{"compound": "monoclinic AuSn₃As", "space_group": "C2/m", "method": "r2SCAN+rVV10", "field gradient Vzz (As) [×10²¹ V/m²]": 5.45, "field gradient's asymmetry (As)": 0.96, "quadrupole coupling size (As) [MHz]": 40.9, "highest NQR line (As) [MHz]": 23.4}
{"compound": "Nb4Rh5Bi5", "space_group": "I-4", "method": "r2SCAN", "field gradient Vzz (Nb) [×10²¹ V/m²]": 0.96, "field gradient's asymmetry (Nb)": 0.73, "quadrupole coupling size (Nb) [MHz]": 7.45, "highest NQR line (Nb) [MHz]": 1.19}
{"compound": "monoclinic KTl₂LaBr₆", "space_group": "P2₁/c", "method": "r2SCAN+rVV10", "field gradient Vzz (La) [×10²¹ V/m²]": 1.26, "field gradient's asymmetry (La)": 0.72, "quadrupole coupling size (La) [MHz]": 6.25, "highest NQR line (La) [MHz]": 1.27}
{"compound": "LaRh2Ga", "space_group": "R-3m", "method": "r2SCAN", "field gradient Vzz (Ga) [×10²¹ V/m²]": 8.70, "field gradient's asymmetry (Ga)": 0.00, "quadrupole coupling size (Ga) [MHz]": 36.0, "highest NQR line (Ga) [MHz]": 18.0}
{"compound": "orthorhombic LiSnRuO₄", "space_group": "Imma", "method": "r2SCAN", "field gradient Vzz (Li) [×10²¹ V/m²]": -0.12, "field gradient's asymmetry (Li)": 0.29, "quadrupole coupling size (Li) [MHz]": 0.118, "highest NQR line (Li) [MHz]": 0.060, "field gradient Vzz (Sn) [×10²¹ V/m²]": -8.30, "field gradient's asymmetry (Sn)": 0.80}
{"compound": "triclinic BaHfSe₃", "space_group": "P1̄", "method": "r2SCAN+rVV10", "field gradient Vzz (Ba) [×10²¹ V/m²]": 4.96, "field gradient's asymmetry (Ba)": 0.70, "quadrupole coupling size (Ba) [MHz]": 28.3, "highest NQR line (Ba) [MHz]": 15.3}
{"compound": "monoclinic Sc₆MgAl₃", "space_group": "P2₁/m", "method": "r2SCAN", "field gradient Vzz (Mg) [×10²¹ V/m²]": 0.51, "field gradient's asymmetry (Mg)": 0.39, "quadrupole coupling size (Mg) [MHz]": 2.47, "highest NQR line (Mg) [MHz]": 0.720}
{"compound": "tetragonal Fr₂AsCl₅", "space_group": "I4mm", "method": "r2SCAN+rVV10", "field gradient Vzz (Fr) [×10²¹ V/m²]": 7.97, "field gradient's asymmetry (Fr)": 0.35, "field gradient Vzz (As) [×10²¹ V/m²]": -7.97, "field gradient's asymmetry (As)": 0.00, "quadrupole coupling size (As) [MHz]": 59.9, "highest NQR line (As) [MHz]": 30.0}
{"compound": "trigonal KTlBaCl₆", "space_group": "P3̄1c", "method": "r2SCAN+rVV10", "field gradient Vzz (Ba) [×10²¹ V/m²]": 7.40, "field gradient's asymmetry (Ba)": 0.00, "quadrupole coupling size (Ba) [MHz]": 42.2, "highest NQR line (Ba) [MHz]": 21.1, "field gradient Vzz (Cl) [×10²¹ V/m²]": 12.7, "field gradient's asymmetry (Cl)": 0.29}
{"compound": "quadruple perovskite YCu₃Mn₄O₁₂", "method": "r2SCAN+U", "field gradient Vzz (Y) [×10²¹ V/m²]": 0.00, "field gradient Vzz (Cu) [×10²¹ V/m²]": -6.64, "field gradient's asymmetry (Cu)": 0.29, "quadrupole coupling size (Cu) [MHz]": 35.3, "highest NQR line (Cu) [MHz]": 17.9, "field gradient Vzz (Mn) [×10²¹ V/m²]": -1.23}
{"compound": "tetragonal HfPd₄Zn₂Sn", "space_group": "P4/mmm", "method": "r2SCAN", "field gradient Vzz (Hf) [×10²¹ V/m²]": 2.19, "field gradient's asymmetry (Hf)": 0.00, "quadrupole coupling size (Hf) [MHz]": 179, "highest NQR line (Hf) [MHz]": 38.3, "field gradient Vzz (Pd) [×10²¹ V/m²]": 5.24, "field gradient's asymmetry (Pd)": 0.00}
{"compound": "tetragonal Y₂ScGa₂", "space_group": "P4/mbm", "method": "r2SCAN", "field gradient Vzz (Y) [×10²¹ V/m²]": 3.77, "field gradient's asymmetry (Y)": 0.81, "field gradient Vzz (Sc) [×10²¹ V/m²]": 2.93, "field gradient's asymmetry (Sc)": 0.00, "quadrupole coupling size (Sc) [MHz]": 15.6, "highest NQR line (Sc) [MHz]": 3.34}
{"compound": "monoclinic YSbO₂S", "space_group": "P2₁/m", "method": "r2SCAN", "field gradient Vzz (Y) [×10²¹ V/m²]": 3.55, "field gradient's asymmetry (Y)": 0.72, "field gradient Vzz (Sb) [×10²¹ V/m²]": -26.1, "field gradient's asymmetry (Sb)": 0.33, "quadrupole coupling size (Sb) [MHz]": 343, "highest NQR line (Sb) [MHz]": 101}
{"compound": "Ag3Zn2Ga2", "space_group": "C2/m", "method": "r2SCAN", "field gradient Vzz (Zn) [×10²¹ V/m²]": -2.57, "field gradient's asymmetry (Zn)": 0.57, "quadrupole coupling size (Zn) [MHz]": 7.57, "highest NQR line (Zn) [MHz]": 2.15, "field gradient Vzz (Ga) [×10²¹ V/m²]": -5.53, "field gradient's asymmetry (Ga)": 0.64}
{"compound": "rhombohedral Ti₄C₃N", "space_group": "R3̄m", "method": "r2SCAN", "field gradient Vzz (N) [×10²¹ V/m²]": -0.53, "field gradient's asymmetry (N)": 0.00, "quadrupole coupling size (N) [MHz]": 0.261, "highest NQR line (N) [MHz]": 0.196}
{"compound": "orthorhombic Cs₂CaI₃Br", "space_group": "Immm", "method": "r2SCAN+rVV10", "field gradient Vzz (Cs) [×10²¹ V/m²]": -1.39, "field gradient's asymmetry (Cs)": 0.23, "quadrupole coupling size (Cs) [MHz]": 0.115, "highest NQR line (Cs) [MHz]": 0.025, "field gradient Vzz (Ca) [×10²¹ V/m²]": -0.81, "field gradient's asymmetry (Ca)": 0.37}
{"compound": "Y6SiSe5", "space_group": "C2/m", "method": "r2SCAN", "field gradient Vzz (Si) [×10²¹ V/m²]": 0.08, "field gradient's asymmetry (Si)": 0.06}
{"compound": "monoclinic Tl₂Np₂ZrSe₆", "space_group": "C2/m", "method": "r2SCAN+rVV10", "field gradient Vzz (Tl) [×10²¹ V/m²]": -5.80, "field gradient's asymmetry (Tl)": 0.01, "field gradient Vzz (Zr) [×10²¹ V/m²]": -1.06, "field gradient's asymmetry (Zr)": 0.47, "quadrupole coupling size (Zr) [MHz]": 4.51, "highest NQR line (Zr) [MHz]": 1.30}
{"compound": "orthorhombic NiCu₃", "space_group": "Cmmm", "method": "r2SCAN", "field gradient Vzz (Ni) [×10²¹ V/m²]": 0.76, "field gradient's asymmetry (Ni)": 0.34, "quadrupole coupling size (Ni) [MHz]": 2.96, "highest NQR line (Ni) [MHz]": 1.51}
{"compound": "monoclinic RhPd₃Si₄", "space_group": "Pm", "method": "r2SCAN", "field gradient Vzz (Rh) [×10²¹ V/m²]": -2.80, "field gradient's asymmetry (Rh)": 0.03}
{"compound": "Sr6Co2RuO12", "space_group": "C2/m", "method": "r2SCAN+U", "field gradient Vzz (Co) [×10²¹ V/m²]": 11.5, "field gradient's asymmetry (Co)": 0.86, "quadrupole coupling size (Co) [MHz]": 117, "highest NQR line (Co) [MHz]": 23.1, "field gradient Vzz (Ru) [×10²¹ V/m²]": -2.75, "field gradient's asymmetry (Ru)": 0.13}
{"compound": "rhombohedral Ba₂Pd₆InB", "space_group": "R3̄m", "method": "r2SCAN", "field gradient Vzz (B) [×10²¹ V/m²]": -0.03}
{"compound": "tetragonal Y₂Sc₄Ge₃O₂", "space_group": "I4/mmm", "method": "r2SCAN", "field gradient Vzz (Y) [×10²¹ V/m²]": -4.28, "field gradient's asymmetry (Y)": 0.00, "field gradient Vzz (Sc) [×10²¹ V/m²]": -3.09, "field gradient's asymmetry (Sc)": 0.30, "quadrupole coupling size (Sc) [MHz]": 16.5, "highest NQR line (Sc) [MHz]": 3.50}
{"compound": "La3SbN", "space_group": "P63/mmc", "method": "r2SCAN+rVV10", "field gradient Vzz (La) [×10²¹ V/m²]": 10.8, "field gradient's asymmetry (La)": 0.30, "quadrupole coupling size (La) [MHz]": 54.0, "highest NQR line (La) [MHz]": 11.5, "field gradient Vzz (Sb) [×10²¹ V/m²]": -0.86, "field gradient's asymmetry (Sb)": 0.00}